Crystal, Space group, Case, Method, Result, experiment
Pb3Te2Br2, C2/m, -0.75% (001) biaxial strain, HSE, calculated smallest direct gap 1.641 eV; median energy of the optical transitions 3.543 eV, -
Pb2Lu2O5, P4/mmm, with the lattice vectors of Ba2Lu2O5, HISS+SOC, calculated smallest direct gap 1.397 eV; hole mass (harmonic mean over directions) 0.759 m_e; elastic constant C11 79.53 GPa; elastic constant C12 187.2 GPa; elastic constant C13 51.68 GPa; elastic constant C33 123.0 GPa, -
monoclinic tungstia, P2_1/c, +1.5% (010) biaxial strain, rev-vdW-DF2, calculated smallest direct gap 1.239 eV, "unstrained WO3 (P21/c): smallest direct gap = 3.5 eV (direct optical gap, photoelectrochemical)"
La2Fe2O3S2, I4/mmm, +1.2% uniaxial strain along [110], PET-OMat-S (machine-learned potential), "energy relative to the unstrained cell 1.086 meV/atom; uniaxial stress, positive in tension 1.793 GPa", -